Calculated properties

[r2SCAN+rVV10] monoclinic Nb2 Pt1 Se6 in C2/m, No. 12: mean Bader basin volume (Pt) = 17.4 Å³, mean Bader basin volume (Nb) = 13.7 Å³, mean Bader basin volume (Se) = 25.9 Å³
[r²SCAN] tetragonal Ir1 Nb2 Pd1 in P4/mmm, No. 123: mean Bader basin volume (Nb) = 13.5 Å³, mean Bader basin volume (Ir) = 20.0 Å³, mean Bader basin volume (Pd) = 16.7 Å³
[r2SCAN+U] monoclinic Br8 K1 Pb2 Pu1 in P2/m, No. 10: mean Bader basin volume (K) = 21.8 Å³, mean Bader basin volume (Pb) = 26.4 Å³, mean Bader basin volume (Pu) = 21.8 Å³, mean Bader basin volume (Br) = 42.9 Å³
[r²SCAN] orthorhombic Ni1 Ru6 V5 in Immm, No. 71: mean Bader basin volume (V) = 9.1 Å³, mean Bader basin volume (Ni) = 11.3 Å³, mean Bader basin volume (Ru) = 16.9 Å³
[r²SCAN] tetragonal Ge3 Pd4 Pt1 Sr2 in P-4m2, No. 115: mean Bader basin volume (Sr) = 17.9 Å³, mean Bader basin volume (Pd) = 20.9 Å³, mean Bader basin volume (Pt) = 23.1 Å³, mean Bader basin volume (Ge) = 18.5 Å³
[r²SCAN] tetragonal Cu4 Pd1 Zn4 in I4/mmm, No. 139: mean Bader basin volume (Pd) = 16.8 Å³, mean Bader basin volume (Cu) = 12.4 Å³, mean Bader basin volume (Zn) = 12.1 Å³
[r²SCAN] orthorhombic Ag2 As1 Sb1 Se4 in Imma, No. 74: mean Bader basin volume (Ag) = 19.4 Å³, mean Bader basin volume (Sb) = 21.6 Å³, mean Bader basin volume (As) = 18.6 Å³, mean Bader basin volume (Se) = 25.5 Å³
[r²SCAN] monoclinic As1 Nb2 Ru2 Sb1 in Pm, No. 6: mean Bader basin volume (Nb) = 15.0 Å³, mean Bader basin volume (Ru) = 19.1 Å³, mean Bader basin volume (Sb) = 22.5 Å³, mean Bader basin volume (As) = 20.1 Å³
[r2SCAN+rVV10] triclinic C24H34N2O10 in P-1, No. 2: mean Bader basin volume (C) = 8.2 Å³, mean Bader basin volume (H) = 5.6 Å³, mean Bader basin volume (O) = 17.2 Å³, mean Bader basin volume (N) = 11.9 Å³
[r²SCAN] NbPd6Ag5 in Cmmm: mean Bader basin volume (Nb) = 12.9 Å³, mean Bader basin volume (Pd) = 16.7 Å³, mean Bader basin volume (Ag) = 15.8 Å³
[r2SCAN+rVV10] triclinic C13H7Cl3O2 in P-1, No. 2: mean Bader basin volume (C) = 9.8 Å³, mean Bader basin volume (H) = 6.6 Å³, mean Bader basin volume (O) = 15.5 Å³, mean Bader basin volume (Cl) = 30.0 Å³
[r²SCAN] monoclinic Al2 O6 Sr1 Te1 in C2/c, No. 15: mean Bader basin volume (Sr) = 16.2 Å³, mean Bader basin volume (Al) = 3.6 Å³, mean Bader basin volume (Te) = 16.7 Å³, mean Bader basin volume (O) = 16.5 Å³
[r2SCAN+rVV10] I-Cu2MoS4 in I-42m, No. 121: mean Bader basin volume (Cu) = 13.2 Å³, mean Bader basin volume (Mo) = 13.5 Å³, mean Bader basin volume (S) = 26.3 Å³
[r²SCAN] orthorhombic C4 La2 Mn1 in Ibam, No. 72: mean Bader basin volume (La) = 21.0 Å³, mean Bader basin volume (Mn) = 12.6 Å³, mean Bader basin volume (C) = 13.9 Å³
[r²SCAN] monoclinic Al2 Ni3 Pt4 in C2/m, No. 12: mean Bader basin volume (Ni) = 11.0 Å³, mean Bader basin volume (Pt) = 19.2 Å³, mean Bader basin volume (Al) = 4.9 Å³
[r2SCAN+rVV10] orthorhombic Co1 Fe1 S2 in Aem2, No. 39: mean Bader basin volume (Co) = 11.9 Å³, mean Bader basin volume (Fe) = 11.1 Å³, mean Bader basin volume (S) = 23.8 Å³
[r²SCAN] monoclinic S5 Sb1 Y6 in C2/m, No. 12: mean Bader basin volume (Y) = 15.7 Å³, mean Bader basin volume (Sb) = 37.7 Å³, mean Bader basin volume (S) = 27.8 Å³
[r²SCAN] LaPdSn3 in Pmn21: mean Bader basin volume (La) = 24.0 Å³, mean Bader basin volume (Pd) = 22.8 Å³, mean Bader basin volume (Sn) = 27.7 Å³
[r²SCAN] Lu5As2O10Cl in C2/m: mean Bader basin volume (Lu) = 12.2 Å³, mean Bader basin volume (As) = 13.2 Å³, mean Bader basin volume (O) = 13.4 Å³, mean Bader basin volume (Cl) = 25.9 Å³
[r2SCAN+U+rVV10] monoclinic NH4CuPO4·H2O in P21/c, No. 14: mean Bader basin volume (N) = 16.0 Å³, mean Bader basin volume (H) = 2.1 Å³, mean Bader basin volume (Cu) = 10.1 Å³, mean Bader basin volume (P) = 2.8 Å³, mean Bader basin volume (O) = 15.1 Å³
[r²SCAN] tetragonal Hf4 Mg1 N5 in I4/m, No. 87: mean Bader basin volume (Mg) = 4.6 Å³, mean Bader basin volume (Hf) = 10.9 Å³, mean Bader basin volume (N) = 13.0 Å³
[r2SCAN+rVV10] monoclinic F5 H9 N3 Ta1 in P21/c, No. 14: mean Bader basin volume (Ta) = 8.5 Å³, mean Bader basin volume (N) = 13.4 Å³, mean Bader basin volume (H) = 3.0 Å³, mean Bader basin volume (F) = 14.0 Å³
[r²SCAN] hexagonal Bi2 O19 Ta6 in P63/mcm, No. 193: mean Bader basin volume (Bi) = 15.7 Å³, mean Bader basin volume (Ta) = 8.9 Å³, mean Bader basin volume (O) = 13.5 Å³
[r²SCAN] monoclinic Si in P21/m, No. 11: mean Bader basin volume (Si) = 20.6 Å³